Y5Bi3 (space group P63/mcm)
functional: r²SCAN+rVV10
bulk modulus: 64 GPa

InAsTe3 (space group R3m), (0001) surface
functional: r²SCAN
surface energy: 0.06 J/m²

Sc4HfCo5 (space group P4/mmm)
functional: r²SCAN
density: 6.97 g/cm³
energy above competing phases: 5 meV/atom
cohesive energy: 4.94 eV/atom
states at Fermi level: 0.35 per eV per atom

TiReB (space group Cmcm), (151) surface
functional: r²SCAN
work function: 3.88 eV

Cr2B (space group I4/mcm), (310) surface, no spin
functional: r²SCAN
surface energy: 4.03 J/m²

ZnIn2TeS3 (space group P3m1), orbitals: In S Te Zn
functional: r²SCAN+rVV10
share of In s in the states at a free layer's Fermi level: 35 %
share of In p in the states at a free layer's Fermi level: 12 %
share of S s in the states at a free layer's Fermi level: 5 %
share of S p in the states at a free layer's Fermi level: 28 %
share of Te s in the states at a free layer's Fermi level: 0.00 %
share of Te p in the states at a free layer's Fermi level: 12 %

Zr4PTe5 (space group C2/m)
functional: r²SCAN
calculated band gap: 0.00 eV

CsCl-type nickel beryllide, (110) surface, ISPIN = 1
functional: r²SCAN
work function: 5.22 eV

InGaSeS2 (space group Cmc21), (010) surface
functional: the study of adsorption in HSE06 (starting from r²SCAN's structures)
adsorption energy of CO by HSE06: 0.00 eV

Pr4Ni3Zn (space group Pmm2), (001) surface
functional: RPBE
adsorption energy of N by RPBE: -0.85 eV

Zr36VGe17N18 (space group P-6m2)
functional: r²SCAN
density: 7.00 g/cm³
energy above competing phases: 164 meV/atom
cohesive energy: 6.28 eV/atom
states at Fermi level: 0.39 per eV per atom

1T-tantalum disulfide (space group P-3m1), (0001) surface
functional: r²SCAN
adsorption energy of H by r2SCAN: 0.95 eV